First-principles data

LaNi2Ru3 [P6/mmm], (11-20) surface
functional: r2SCAN
vacuum work function: 3.8 eV

ordered Mg₀.₅Cd₀.₅S [P4₁2₁2, #92]
functional: HSE06
calculated minimum vertical gap between the valence and conduction bands: 3.39 eV
calculated band-gap energy (incl. SOC): 3.37 eV